Simulation summary

At the PBEsol on rescaled RPBE geometries level, the bound vacancy–sulfur pair in Co (cobalt) (Fm-3m) (FM, S coordinated by 12 Co) (remark: not checked against measurements) shows an interstitial S–vacancy binding energy without zero-point correction (positive = attractive) of 3.29 eV.
At the PBEsol on rescaled r2SCAN geometries level, S bound to the Al vacancy in AuAl2 (purple plague) (Fm-3m) (S coordinated by 4 Au and 6 Al) (remark: not checked against measurements; the lowest interstitial has a host atom off its site, which may take a high barrier to reach; in the undisturbed crystal it would dissolve less, bind to vacancies more strongly and perhaps move faster) shows an interstitial S–vacancy binding energy without zero-point correction (positive = attractive) of 2.08 eV and a zero-point-corrected vacancy binding energy E_bind of interstitial S (ZPE from r2SCAN, positive when binding is favorable) of 2.09 eV.